- InAuZr [P6_3/mmc, no. 194]: r2SCAN density of states N(E) averaged over approximately EF ± 0.2 eV 0.326 states/eV per atom
- YPdAl [Pnma], (001) surface, 15.3 Å film: HSE06 density of states N(E) averaged over approximately EF ± 0.2 eV 0.481 states/eV per atom
- HfZrTa2Si2, (100) film, about 8 Å thick, with Mo for the outermost Ta: r2SCAN density of states N(E) averaged over approximately EF ± 0.2 eV 0.644 states/eV per atom, near-EF spin polarization -0.54 %, maximum site-projected spin moment 0.276 μ_B
- InFeTi2, (110)-cut slab, ~8 Å thick, indexed on the ordered crystal's axes: r2SCAN density of states N(E) averaged over approximately EF ± 0.2 eV 0.812 states/eV per atom
- NiCu5 [Amm2]: vdW-DF2 density of states N(E) averaged over approximately EF ± 0.2 eV 0.415 states/eV per atom
- CoHf2N2(001) surface [I4/mmm, no. 139], 17.4 Å thick: rMS-RPBEl density of states N(E) averaged over approximately EF ± 0.2 eV 0.371 states/eV per atom
- Ru5Sc6Ge(001) surface [Immm, no. 71], 6.7 Å thick: r2SCAN+D3(BJ)-ATM+SOC density of states N(E) averaged over approximately EF ± 0.2 eV 1.081 states/eV per atom
- Cu8Se(100) surface [I4/mmm, no. 139], 15.6 Å thick: PBEsol (remark: doubtful) density of states N(E) averaged over approximately EF ± 0.2 eV 0.312 states/eV per atom
- Cu5Mg, (110)-cut slab, approximately 10 Å thick, {311} in cubic notation, with palladium replacing the outermost copper: SOGGA (remark: doubtful) density of states N(E) averaged over approximately EF ± 0.2 eV 0.360 states/eV per atom
- Ti4C3O(11-20) surface [R-3m, no. 166], 7.6 Å thick: r2SCAN+rVV10 density of states N(E) averaged over approximately EF ± 0.2 eV 0.346 states/eV per atom
- PdAu3Cu2In3 [P-62m]: r2SCAN density of states N(E) averaged over approximately EF ± 0.2 eV 0.336 states/eV per atom
- AgPd6Mn2 [C2/m, no. 12]: r2SCAN (remark: not the ground state) density of states N(E) averaged over approximately EF ± 0.2 eV 0.460 states/eV per atom, near-EF spin polarization -20.74 %, maximum site-projected spin moment 4.329 μ_B
- hcp nickel(11-20) surface, 7.3 Å thick: r2SCAN density of states N(E) averaged over approximately EF ± 0.2 eV 1.106 states/eV per atom, near-EF spin polarization -78.73 %, maximum site-projected spin moment 0.883 μ_B
- TiCoAl2 [R-3m], (11-20) surface, 6.9 Å film: r2SCAN density of states N(E) averaged over approximately EF ± 0.2 eV 0.689 states/eV per atom, near-EF spin polarization -11.69 %, maximum site-projected spin moment 1.704 μ_B
- AgPd6Fe2, (001)-cut slab, ≈8-Å-thick layer with the outermost Fe substituted by Co, indices in the ordered crystal's lattice basis: r2SCAN density of states N(E) averaged over approximately EF ± 0.2 eV 0.618 states/eV per atom, near-EF spin polarization -49.98 %, maximum site-projected spin moment 2.438 μ_B
- Sc2N(001) surface [I4_1/amd, no. 141], 9.5 Å thick: PBEsol density of states N(E) averaged over approximately EF ± 0.2 eV 0.961 states/eV per atom
- Ru2MnAs(110) surface [Fm-3m, no. 225], 6.3 Å thick: HSE06 density of states N(E) averaged over approximately EF ± 0.2 eV 0.377 states/eV per atom, near-EF spin polarization 14.31 %, maximum site-projected spin moment 4.217 μ_B
- MnP-type tungsten phosphide [Pnma, no. 62]: rMS-RPBEl density of states N(E) averaged over approximately EF ± 0.2 eV 0.374 states/eV per atom
- V2Ti2HfN5(110) surface [I4/mmm, no. 139], 8.5 Å thick: HSE06 density of states N(E) averaged over approximately EF ± 0.2 eV 0.363 states/eV per atom
- PdNb, (101)-cut slab, approximately 9 Å thick, {111} in cubic notation, with cadmium replacing the outermost niobium: r2SCAN density of states N(E) averaged over approximately EF ± 0.2 eV 0.700 states/eV per atom
- CuCa2Ge2(010) surface [C2/m, no. 12], 6.5 Å thick: r2SCAN density of states N(E) averaged over approximately EF ± 0.2 eV 0.640 states/eV per atom
- ordered InAs0.6Sb0.4(001) surface [C2/m, no. 12], 13.1 Å thick: LDA density of states N(E) averaged over approximately EF ± 0.2 eV 0.463 states/eV per atom
- Fe2CoNi3 [Cmmm], (010) surface, 10.4 Å film: HSE06 density of states N(E) averaged over approximately EF ± 0.2 eV 0.402 states/eV per atom, maximum site-projected spin moment 3.428 μ_B
- VRh [P4/mmm], (101) surface, 4.3 Å film: r2SCAN+rVV10 (remark: doubtful: the cells may differ in a second way, such as a distortion that only some of them made, so their differences needn't come from the stated change) density of states N(E) averaged over approximately EF ± 0.2 eV 1.641 states/eV per atom
- BiRhCa(110) surface [Pnma, no. 62], 7.9 Å thick: HSEsol density of states N(E) averaged over approximately EF ± 0.2 eV 0.582 states/eV per atom
- CoRu7(11-20) surface [P-6m2, no. 187], 6.7 Å thick: PBEsol density of states N(E) averaged over approximately EF ± 0.2 eV 1.416 states/eV per atom, near-EF spin polarization -6.79 %, maximum site-projected spin moment 1.641 μ_B
- NiRh2Cs2S4(110) surface [Fmmm, no. 69], 5.1 Å thick: PBEsol density of states N(E) averaged over approximately EF ± 0.2 eV 0.730 states/eV per atom, near-EF spin polarization -0.71 %, maximum site-projected spin moment 0.487 μ_B
- HfIn2, (001) film, about 13 Å thick, with Ga for the outermost In: rev-vdW-DF2 density of states N(E) averaged over approximately EF ± 0.2 eV 0.447 states/eV per atom
- monoclinic TiNi(001) surface, 9.3 Å thick: HSE06 density of states N(E) averaged over approximately EF ± 0.2 eV 0.352 states/eV per atom
- In2AuBaGe(100) surface [I4mm, no. 107], 4.7 Å thick: r2SCAN+SOC density of states N(E) averaged over approximately EF ± 0.2 eV 0.496 states/eV per atom
- BaCaPt2Ga2 [P-3m1], (11-20) surface, 6.6 Å film: HSE06 (remark: doubtful) density of states N(E) averaged over approximately EF ± 0.2 eV 0.401 states/eV per atom
- V9Ir [C2/m], (110) surface, 7.9 Å film: r2SCAN density of states N(E) averaged over approximately EF ± 0.2 eV 1.265 states/eV per atom